## adsorbed CN on Al/Cu-terminated η2-CuAl(001), axes b < c < a, cell cross-section 1.23 nm^2
rev-vdW-DF2 results
remark: the surface itself rearranges; at best metastable in rev-vdW-DF2; may be far too high, as forms that rebuild the surface were set aside
WF at 8.1 per nm²: 6.23 eV
Δq_Bader per adsorbate (mean, negative for electron gain) at 8.1 nm⁻²: -0.91 e
WF at 10.6 per nm²: 6.96 eV
Δq_Bader per adsorbate (mean, negative for electron gain) at 10.6 nm⁻²: -0.89 e

## H adsorbed on clean cubic TaN(100), coverage 2.6 nm⁻², 0.77 nm^2 surface supercell
r2SCAN+rVV10 results
remark: r2SCAN+rVV10's magnetism here may be an artefact; the starting surface has a lower form
work function Φ: 4.05 eV
work function change relative to the unmodified surface: 0.93 eV

## Pt2Si (space group I4/mmm, #139), self-supporting film (orientation (112), thickness 0.61 nm), 3-layer slab
RPBE on rescaled r2SCAN geometries results
remark: this method missed its lab check on elements' work functions
work function: 4.97 eV

## adlayer of OH on Al-terminated D023-ZrAl3(110), cell cross-section 1.47 nm^2
rev-vdW-DF2 results
remark: the surface itself rearranges; lies above a mixture of thinner and denser layers in rev-vdW-DF2
WF at 8.2 per nm²: 2.97 eV
Δq_Bader per adsorbate (mean, negative for electron gain) at 8.2 nm⁻²: -0.95 e

## adsorbed SiF on the (100) surface of rhodium, cell cross-section 1.16 nm^2
rev-vdW-DF2 results
remark: lies above a mixture of thinner and denser layers in rev-vdW-DF2
WF at 2.6 per nm²: 6.07 eV
Δq_Bader per adsorbate (mean, negative for electron gain) at 2.6 nm⁻²: 0.64 e

## Al3Sc (space group Pm-3m, #221), self-supporting film (orientation (110), thickness 1.3 nm), 9 atomic layers thick, Al-terminated top and bottom, top side covered with 4.2 ordered H adatoms per nm²
r²SCAN results
remark: this method missed its lab check on elements' work functions
WF (avg. of top and bottom faces): 4.07 eV

## NiSi (space group Pnma, #62), self-supporting film (orientation (100), thickness 1.28 nm), 20-atomic-layer slab, Si-terminated on both sides, unrelaxed spacing of 0.87 Å to the subsurface Ni layer, ordered Cl adlayer of 5.4 atoms/nm² on the top surface
r²SCAN results
remark: this method missed its lab check on elements' work functions
WF (avg. of top and bottom faces): 4.72 eV

## Ru (space group P63/mmc, #194), self-supporting film (orientation (11-20), thickness 0.68 nm), 5 layers of atoms, upper face decorated with ordered nitrogen adatoms at an areal density of 5 nm⁻²
RPBE on rescaled r2SCAN geometries results
remark: this method missed its lab check on elements' work functions
WF (avg. of top and bottom faces): 4.55 eV

## isolated Ca atom on defective free-standing ML 1T-TiS2 (one V_S, upper S sublayer), as adsorbed, incident from above, supercell with 47 atoms in the sheet
r2SCAN+rVV10 results
vacuum level on the atom's side minus Fermi level: 4.66 eV

## ScAl (space group Pm-3m), free-standing 1.32 nm diameter [100] nanowire, 24 atoms per repeat, as Al12Sc12
PBEsol on rescaled r2SCAN geometries results
remark: this method missed its lab check on elements' work functions
work function: 3.61 eV

## W (space group Im-3m, #229), self-supporting film (orientation (110), thickness 1.12 nm), 5 layers of atoms, upper face decorated with ordered oxygen adatoms at an areal density of 7 nm⁻²
r²SCAN results
remark: this method missed its lab check on elements' work functions
WF (avg. of top and bottom faces): 4.99 eV

## Pt2Al3 (space group P-3m1, #164), isolated [0001] nanowire with a diameter of 0.44 nm, made, 5 atoms per unit cell, composition Al3Pt2
RPBE on rescaled r2SCAN geometries results
remark: this method missed its lab check on elements' work functions
work function: 4.29 eV